Computed values

Crystal; System; Theory; Smallest W–I separation [Å]
gaseous WI6⁺; doublet, rearranged, cation of: tungsten hexaiodide; ωB97X-D3(BJ); 2.516